DFT (r2SCAN) run on monoclinic Cu4FeGe2S7 (C2, monoclinic) finished: mean phonon frequency (Cu) = 120 cm-1, mean phonon frequency (Fe) = 177 cm-1, mean phonon frequency (Ge) = 196 cm-1, mean phonon frequency (S) = 274 cm-1
r2SCAN+rVV10 run on Pb2CdBr6 (P-3) finished: mean phonon frequency (Pb) = 59 cm-1, mean phonon frequency (Cd) = 89 cm-1, mean phonon frequency (Br) = 99 cm-1
DFT (r2SCAN) run on inverse spinel MgGa2O4 (Imma, orthorhombic) finished: mean phonon frequency (Mg) = 374 cm-1, mean phonon frequency (Ga) = 244 cm-1, mean phonon frequency (O) = 487 cm-1
r2SCAN+rVV10 run on ZnSnSbAs (I212121) finished: mean phonon frequency (Zn) = 143 cm-1, mean phonon frequency (Sn) = 131 cm-1, mean phonon frequency (Sb) = 127 cm-1, mean phonon frequency (As) = 165 cm-1